Calculations on GaN/In0.1875Al0.5Ga0.3125N on GaN(10−10) with HSE06 with spin–orbit coupling (remark: this method failed a lab check: barrier for holes) yield a hole barrier from the first layer into the second of 0.176 eV.

Calculations on P-4m2 HgCdTe2(100) [zincblende (110)] on F-43m CdS(110) with r2SCAN+rVV10 with HSE06 band edges yield a valence offset (film less substrate) of 1.15 eV and a conduction offset (film less substrate) of -0.525 eV.

With r2SCAN+rVV10, we obtain for Fm-3m Cs2TeBr6(100) on I4/mmm BaO2(001) a work of separation of 0.192 J/m², a shortest distance across of 3.15 Å and an interface dipole of 0.0130 eV.

With r2SCAN+rVV10 with HSE06 band edges, we obtain for hexagonal MoS$_{2}$(0001) on trigonal CaI$_{2}$(0001) a valence offset (film less substrate) of 1.02 eV and a conduction offset (film less substrate) of -1.82 eV.

With r2SCAN+rVV10, we obtain for P6/mmm YB2(10-11) on P63/mmc Ru(10-11), fit 3 a work of separation of 4.06 J/m², a shortest distance across of 2.09 Å and a contact potential of -1.68 eV.

Calculations on tetragonal CdSiAs$_{2}$(110) with a rhombohedral Bi(01$\bar{1}$2) overlayer with r2SCAN+rVV10 (remark: this method failed a lab check: work of separation) yield a work of separation of 0.484 J/m².

With r2SCAN+rVV10, we obtain for tetragonal LaCuOS(001) with a bcc Cs(100) overlayer a shortest distance across of 3.25 Å and an interface dipole of -1.34 eV.

With r2SCAN+rVV10, we obtain for Fm-3m Cs2PbCl6(110) on F-43m CuCl(110) a work of separation of 0.435 J/m², a shortest distance across of 2.22 Å and an interface dipole of 1.52 eV.

Calculations on Y$_{4}$TaN$_{5}$ [I4, no. 79] with r²SCAN yield a shear modulus of 130 GPa and a Young's modulus of 309 GPa.

Calculations on cubic CdTe(110) on cubic ZrO$_{2}$(111), coincidence cell 2 with r2SCAN+rVV10 with HSE06 band edges yield a valence offset (film less substrate) of 2.66 eV and a conduction offset (film less substrate) of -1.04 eV.

Calculations on fcc Co(100) with a Cu3Au-type PaIr$_{3}$(100) overlayer with r2SCAN+rVV10 yield a work of separation of 4.55 J/m², a shortest distance across of 2.46 Å and a contact potential of 0.366 eV.

With r2SCAN+rVV10, we obtain for 1L-MgCl$_{2}$/1L-HgI$_{2}$ a binding energy of 7.43 meV/Å², a spacing of 3.60 Å and an interface dipole of -0.0560 eV.